First-principles data

1. Nb2GeB2 (P-6m2): r²SCAN logarithmic mean energy of the phonons that couple 23.4 meV, London penetration depth without defects in r2SCAN 50 nm, coherence length without defects in r2SCAN 1178 nm, product of λ and the phonons' mean square energy in r2SCAN 461 meV²
2. TiReTc2 (I4/mmm): GGA-PBEsol logarithmic mean energy of the phonons that couple 16.8 meV, London penetration depth without defects 58 nm, coherence length without defects 29 nm, spread of the superconducting gap over the Fermi surface 43 %, product of λ and the phonons' mean square energy 340 meV²
3. ZrBeB (Pmma): r²SCAN logarithmic mean energy of the phonons that couple 34.6 meV, product of λ and the phonons' mean square energy in r2SCAN 685 meV²
4. hafnium phosphide (Fm-3m): GGA-PBEsol logarithmic mean energy of the phonons that couple 13.0 meV, London penetration depth without defects 36 nm, coherence length without defects 226 nm, spread of the superconducting gap over the Fermi surface 58 %, product of λ and the phonons' mean square energy 249 meV²